Simulation summary

When gallium bismuthide [P6₃/mmc, #194] is calculated with MACE-MPA-0 (machine-learned potential) (remark: doubtful: it relaxed to a cell whose proportions differ from the given one's by over 8%), the G_H is 7.20 GPa, the Young's modulus (Voigt–Reuss–Hill average) is 20.48 GPa and the E − E(CsCl-type) is 0.72 meV/atom. We ran MACE-MPA-0 (machine-learned potential) on PdAu₅Al₆ [C2/m, #12] and found that its G_H is 20.54 GPa and its Young's modulus (Voigt–Reuss–Hill average) is 57.16 GPa.